Computed values

Ac1 Se2 Tl1 (space group R-3m, no. 166) was studied in GGA-PBEsol, where its volume equals 32.9 Å³ per atom.